NbTaO5 (space group Pmn21, #31) by PBE+D3 (remark: without LO-TO splitting) → highest phonon wavenumber at q = 0 (without LO–TO splitting) 970 cm-1
KSbTe2 (space group R-3m) by r2SCAN+rVV10 (remark: without LO-TO splitting) → highest phonon wavenumber at q = 0 (without LO–TO splitting) 159 cm-1
AgSb2Se3Br (space group C2/m) by r2SCAN+rVV10 (remark: without LO-TO splitting) → highest phonon wavenumber at q = 0 (without LO–TO splitting) 202 cm-1
ZrSc2O5 (space group P-1, #2) by r2SCAN (remark: without LO-TO splitting) → highest phonon wavenumber at q = 0 (without LO–TO splitting) 723 cm-1
Rb3Au3Sb2 (space group R-3m) by r2SCAN+rVV10 (remark: without LO-TO splitting) → highest phonon wavenumber at q = 0 (without LO–TO splitting) 188 cm-1
SrF2 (strontium fluoride) (space group P-62m, #189) by r2SCAN (remark: without LO-TO splitting) → highest phonon wavenumber at q = 0 (without LO–TO splitting) 392 cm-1; vs measured: SrF2 (fluorite, Fm-3m): highest zone-centre phonon 383 cm⁻¹ (300 K)
ScBaO2F (space group P4/mmm, #123) by r2SCAN (remark: without LO-TO splitting) → highest phonon wavenumber at q = 0 (without LO–TO splitting) 500 cm-1
Ca4MgSi2N6 (space group Fddd) by r2SCAN (remark: without LO-TO splitting) → highest phonon wavenumber at q = 0 (without LO–TO splitting) 939 cm-1